Formula	Case	Theory	Remark	E(most strongly bound state found) − E(separated reactants) [eV]
5-coordinate surface site on α-AlF3(01-12)	ligand transfer F* + BCl3 → Cl* + BFCl2, which hands Cl to a top Al atom (originally bonded to 5 F; already with 1 Cl in place of as many F), periodic surface cell, 1.92 nm² in area	r2SCAN+rVV10	not checked against measurements	-1.47